- zinc-blende GeSi, Pd_Si defect: r²SCAN nearest-neighbor Pd-Ge distance (charge state 0) 2.37 Å, displacement of Pd from the lattice site in charge state 0 0.23 Å